Calculated properties

| compound | case | functional | remark | result |
|---|---|---|---|---|
| a-InGaZnO₄ | In atom (bonded to 5 O at 2.09 to 2.31 Å), defect-free, melt-quenched sample 8 | r2SCAN | such values missed their lab check, which had only other elements; a learned potential made the glass | quadrupole coupling C_Q of ¹¹⁵In 438 MHz; field-gradient asymmetry η 0.24 |
| a-In₂O₃ | In atom (bonded to 5 O; 3.16 Å from the defect) at an O vacancy holding two H (charge 0; as two H on metals; the missing O was bonded to 4 In; nearest metals In at 2.1 Å, In at 2.4 Å, In at 2.7 Å, In at 2.8 Å and In at 3.5 Å) | LAK on r2SCAN geometries | such values missed their lab check, which had only other elements; a learned potential made the glass; includes a lasting rearrangement of the glass | quadrupole coupling C_Q of ¹¹⁵In 251 MHz |